DFT (r2SCAN) predicts that ZrCoZn2 (space group Cmcm) has a mean Bader charge on zirconium atoms of 1.46 e, a mean Bader charge on cobalt atoms of -0.83 e and a mean Bader charge on zinc atoms of -0.31 e.

DFT (r2SCAN) predicts that monoclinic U6CN5 (space group No. 12) has a NN U–N separation of 2.45 Å and a NN U–C separation of 2.48 Å.